DFT results

| Crystal | System | Functional | Remark | Energy of the initial state relative to the neutral dangling bond alone, H2 in the gas and a hole at the valence edge of monolayer MoS2 [eV] |
|---|---|---|---|---|
| an O dangling bond (backed by three Hf) near the interface of amorphous HfO2 on monolayer MoS2 | 1.4 Å into the amorphous HfO2 from interface 2, total charge +1, reaction: O-H + H on an anion → bare O + H2 | HSE06+D3(BJ) | one path at one site in one model; not checked against measurements | -5.57 |